We ran detailed balance with unit sticking on r2SCAN+rVV10//rev-vdW-DF2 on CF₂C(OH)CHC(CF₃)OH adsorbed on Al/Cu-terminated η2-CuAl(001) (axes b < c < a) (remark: the same calculation in rev-vdW-DF2 missed its lab check on binding energies) and found that its log10 of the desorption rate constant in s⁻¹ (200 °C) is -7.1, its log10 of the desorption rate constant in s⁻¹ (300 °C) is -2.4 and its log10 of the desorption rate constant in s⁻¹ (400 °C) is 0.9.
When CH₂F₂/Rh(100) is calculated with detailed balance with unit sticking on optB88-vdW//rev-vdW-DF2 (remark: the same calculation in rev-vdW-DF2 missed its lab check on binding energies), the log10 of the desorption rate constant in s⁻¹ (200 °C) is 12.2, the log10 of the desorption rate constant in s⁻¹ (300 °C) is 12.5 and the log10 of the desorption rate constant in s⁻¹ (400 °C) is 12.7.
When Al(CH₃CH(CH₂)CH₃)2I adsorbed at the Al termination of D0₂₃ ZrAl₃(110) is calculated with detailed balance with unit sticking on optB88-vdW//rev-vdW-DF2 (remark: the same calculation in rev-vdW-DF2 missed its lab check on binding energies; some starts fell apart, so it may be short-lived), the log10 of the desorption rate constant in s⁻¹ (200 °C) is 1.9, the log10 of the desorption rate constant in s⁻¹ (300 °C) is 4.8 and the log10 of the desorption rate constant in s⁻¹ (400 °C) is 6.8.
When Al(CH3)2Cl adsorbed on Al/Cu-terminated θ-CuAl2(101) is calculated with detailed balance with unit sticking on optB88-vdW//rev-vdW-DF2 (remark: the same calculation in rev-vdW-DF2 missed its lab check on binding energies), the log10 of the desorption rate constant in s⁻¹ (200 °C) is 3.8, the log10 of the desorption rate constant in s⁻¹ (300 °C) is 6.0 and the log10 of the desorption rate constant in s⁻¹ (400 °C) is 7.6.
When Ir(C2H4)2Cp adsorbed on Ir(100) is calculated with detailed balance with unit sticking on r2SCAN+rVV10//rev-vdW-DF2 (remark: the same calculation in rev-vdW-DF2 missed its lab check on binding energies), the log10 of the desorption rate constant in s⁻¹ (200 °C) is -3.7, the log10 of the desorption rate constant in s⁻¹ (300 °C) is 0.0 and the log10 of the desorption rate constant in s⁻¹ (400 °C) is 2.5.
When AlCl₃ on Al-terminated NiAl(100) is calculated with detailed balance with unit sticking on optB88-vdW//rev-vdW-DF2 (remark: the same calculation in rev-vdW-DF2 missed its lab check on binding energies), the log10 of the desorption rate constant in s⁻¹ (200 °C) is -12.7, the log10 of the desorption rate constant in s⁻¹ (300 °C) is -7.7 and the log10 of the desorption rate constant in s⁻¹ (400 °C) is -4.2.
We ran detailed balance with unit sticking on RPBE//rev-vdW-DF2 on CH₃NC(CH₃)NCH₂ on Al-terminated Ni₂Al₃(101̄1) (remark: the same calculation in rev-vdW-DF2 missed its lab check on binding energies) and found that its log10 of the desorption rate constant in s⁻¹ (200 °C) is -10.8, its log10 of the desorption rate constant in s⁻¹ (300 °C) is -5.6 and its log10 of the desorption rate constant in s⁻¹ (400 °C) is -1.9.
We ran detailed balance with unit sticking on rev-vdW-DF2 on CH3NH2 adsorbed on Al/Ru-terminated RuAl(110) (remark: this method missed its lab check on binding energies) and found that its log10 of the desorption rate constant in s⁻¹ (200 °C) is 4.3, its log10 of the desorption rate constant in s⁻¹ (300 °C) is 6.4 and its log10 of the desorption rate constant in s⁻¹ (400 °C) is 7.8.
When CH2CNH adsorbed on Ni/Si-terminated NiSi(010) (axes b < a < c) is calculated with detailed balance with unit sticking on optB88-vdW//rev-vdW-DF2 (remark: the same calculation in rev-vdW-DF2 missed its lab check on binding energies), the log10 of the desorption rate constant in s⁻¹ (200 °C) is -10.4, the log10 of the desorption rate constant in s⁻¹ (300 °C) is -5.4 and the log10 of the desorption rate constant in s⁻¹ (400 °C) is -1.9.
We ran detailed balance with unit sticking on rev-vdW-DF2 on a SiCl₃F surface species on C54-TiSi₂(131) with Si and Ti in the outermost layer (axis lengths a < b < c) (remark: this method missed its lab check on binding energies) and found that its log10 of the desorption rate constant in s⁻¹ (200 °C) is 9.0, its log10 of the desorption rate constant in s⁻¹ (300 °C) is 10.2 and its log10 of the desorption rate constant in s⁻¹ (400 °C) is 11.0.
When Al(iPr-amd)Cl₂ on the Al/Co-terminated CoAl(110) surface (iPr-amd: N,N'-diisopropylacetamidinate) is calculated with detailed balance with unit sticking on r2SCAN+rVV10//rev-vdW-DF2 (remark: the same calculation in rev-vdW-DF2 missed its lab check on binding energies; the program warned about an electronic state; the slab's lower magnetic state isn't used), the log10 of the desorption rate constant in s⁻¹ (200 °C) is -0.4.